DFT results

Task: estimate the r2SCAN+rVV10 result for the band of the umbrella of CH3 bonded to N (mixed with the antisymmetric deformation of CH3 bonded to N; 8 modes per cell) at the reacting site after the step Ti(NMe2)4 → Ti(NMe2)3* + NMe2* on p(2×2)-O on Ru(0001) at a quarter monolayer in hcp hollows (cell area 1.0 nm²) (remark: such values missed their lab check in r2SCAN+rVV10; the product may have lower forms).
Answer: harmonic wavenumber of the lowest mode in the band 1379 cm^-1 and upper end of the band's harmonic frequency range 1440 cm^-1

Q: What does DFT-PBEsol give for W replacing Al at the coincidence heterointerface of Al3Sc(111) and the Ta-terminated (0001) face of WC-prototype TaN (one impurity atom per 0.87 nm², near-coincidence match of 1:4 surface cells, in-plane rotation 0°, misfit accommodated by straining TaN -1.6% and -1.6%) (remark: the same calculation in r2SCAN missed its lab check; an idealized interface, with no sites tried inside the TaN; the conductor would break within itself first)?
A: The change in ideal work of separation per segregant atom, Rice-Wang thermodynamic model, segregant on the Al3Sc fracture surface (negative if embrittling) is 0.10 eV.